Q: What does HSE06 give for the vacancy-Ca pair (V_N–Ca_Al) in wurtzite AlN (charge +1, spin 1/2, about Cs symmetry, nucleus: N with 4 Al at 1.82 to 1.90 Å, 1.82 Å from the atom with the most spin, mean of 2 alike)?
A: The isotropic ¹⁴N hyperfine coupling a is 6.50 MHz, the axial ¹⁴N hyperfine coupling b (A∥ = a + 2b) is 1.67 MHz, the quadrupole coupling eQVzz/h of ¹⁴N is 0.17 MHz, the field-gradient asymmetry η is 0.86, the net spin on the atom (in its Voronoi cell) is 0.033 electrons and the net s spin on the atom (in its PAW sphere) is 0.003 electrons.